Simulation summary

## interstitial H near the interface of SiO2 on Si(110), 3.4 Å into the Si from interface 2, bonded to 2 Si at charge +1, bonded to 1 Si at charge -1
hybrid DFT (HSE06) results
remark: one site in one model; shallow levels aren't counted; its depth differs with its charge
equilibrium charge state at EF = E_VBM of Si: 1 e
equilibrium charge state at EF = EC in Si: -1 e